First-principles data

Compound & Space group & Case & Method & Remark & Result \\
\hline
4H-SiC & P63mc & vanadium (V, which isn't a vacancy) on Si's site next to interstitial C, 4H polytype, charge 0, spin 1/2, on the quasi-cubic site of Si, about Cs symmetry, nucleus: V with 5 C at 1.87 to 2.04 Å, part of the defect and with the most spin & r2SCAN on HSE06 geometries & not checked against measurements & ⁵¹V nuclear quadrupole coupling constant (NQCC) 7.45 MHz \\
GaSb (F-43m) with Zn on 1.56% of the Ga sites (2.7×10²⁰ cm⁻³) & - & periodic array of neutral dopants, at the undoped r2SCAN+rVV10 lattice, no spin-orbit coupling & r²SCAN & not checked against measurements & E_V − E_F (undoped host with the same number of holes in jellium) 0.163 eV \\
α-Al2O3 & - & nearest-neighbor N_O–Si_Al pair, charge -1, spin 1/2, about C1 symmetry, nucleus: Al with 5 O at 1.87 to 2.01 Å and 1 N at 1.92 Å, 3.25 Å from the atom with the most spin & HSE06 & this charge is never the stable one & ²⁷Al C_Q -7.38 MHz; electric field gradient asymmetry parameter 0.23; net spin within the atom's Voronoi cell 0.005 electrons; integrated s spin density inside the atomic PAW sphere 0.002 electrons; atomic p spin population ρ_p (PAW sphere) 0.002 electrons; d-projected spin magnetization within the atom's PAW sphere 0.001 electrons \\
a free-standing (101) film of 6 cation layers cut from anatase (I41/amd) TiO2 & - & 2×1 cell, bare, doped with 2 Sm for Ti and 1 O vacancy per 39 Å² cell, dopants in the middle layers & one-shot HSE06 on r2SCAN+rVV10 orbitals and geometries & not checked against measurements; one-shot gaps come out too wide in this compound; the k-mesh can miss a band edge; 4f levels left out & electron affinity (EA) at the higher-vacuum-level face 4.15 eV; lower-vacuum-level-side electron affinity 3.82 eV; calculated electronic band gap (counting any surface states) 4.25 eV \\